crystal & system & method & remark & parent bulk phase energy with the monoclinic (P21/c) bulk set to zero [meV per cation] \\
\hline
freestanding (101)-oriented ZrO$_{2}$ thin film 8 cation layers thick, cut from the ferroelectric orthorhombic Pca2_1 phase & polar c axis, 1×2 supercell, 1 OH⁻ adsorbed on the positive surface and as many H⁺ on the negative surface per 74 Å² cell & r2SCAN on r2SCAN+rVV10 geometries & not checked against measurements & 50.0 \\
freestanding Hf$_{0.5}$Zr$_{0.5}$O$_{2}$ membrane with (100) faces and 7 cation layers, derived from the tetragonal P42/nmc polymorph & orientation given in the axes of a 3.6 × 3.6 × 5.2 Å cell, Hf planes alternating with Zr planes, both faces clean & PBEsol on r2SCAN+rVV10 geometries & not checked against measurements & 106.7 \\
freestanding HfO$_{2}$ membrane with (001) faces and 4 cation layers, derived from the tetragonal P42/nmc polymorph & lattice allowed to relax in the film plane, areas evaluated as cut, nothing adsorbed, axes of the 3.6 × 3.6 × 5.2 Å cell & LDA on r2SCAN+rVV10 geometries & not checked against measurements & 114.6 \\